DFT-LDA run on LaBiAl2O6 (space group Imm2) finished: energy of formation = -3.1 eV per atom
PET-OMat-S+D3(BJ) (machine-learned potential) run on ZnGaAlO4 (zinc gallium aluminum oxide) (space group Imma, no. 74), +4.5% biaxial strain parallel to (100), zero out-of-plane strain finished: energy relative to the unstrained cell = 51.43 meV/atom, mean in-plane stress, positive in tension = 16.40 GPa
MACE-MPA-0 (machine-learned potential) run on AsGaPTl (space group Pmm2, no. 25), under biaxial strain of -0.75% in the (001) plane (remark: without LO-TO splitting) finished: top optical phonon = 289 cm⁻¹
rigid-ion Morse (force field) run on TiGeO4 (space group Cmmm) finished: bulk modulus = 253 GPa
optB88-vdW run on S2Se2SnZr (space group P3m1, no. 156) finished: hole mass (harmonic mean over directions) = 0.320 m_e
DFT (PBE) run on Ag2MgHfSe4 (space group P-3m1) (remark: doubtful: it includes the strain energy of another functional's geometry) finished: energy of formation = -0.6 eV per atom
r2SCAN meta-GGA run on CuInP2Se6, sheet, uniaxial Δa/a_0 = +2%, with a the shortest lattice vector finished: ionization potential = 5.2 eV
DFT (PBE) run on GeSbScTe4 (space group I-4m2, no. 119) finished: energy of formation = -0.4 eV per atom
r2SCAN meta-GGA run on KInZr2O6 (potassium indium zirconium oxide) (space group P4/mmm, no. 123), P = 5 GPa finished: lattice constant a = 4.062 Å, lattice constant c = 8.117 Å, density = 5.361 g/cm³, mean distance to the nearest neighbour = 2.178 Å, mean distance from the Zr site to its 6 nearest neighbours = 2.048 Å
DFT (PBE) run on B2 CoGa, [110] axis strained uniaxially by -1.2% finished: lowest optical phonon at the zone centre (negative if imaginary) = 225.0 cm⁻¹
SevenNet-0 (machine-learned potential) run on Y2AlN3 (space group P63mc) finished: volume = 16 Å³ per atom
CHGNet 0.3.0+D3(BJ) (machine-learned potential) run on Li4TaCo3O8 (lithium tantalum cobalt oxide) (space group R-3m, no. 166), [0001] axis strained uniaxially by -4.5% finished: volume = 9 Å³ per atom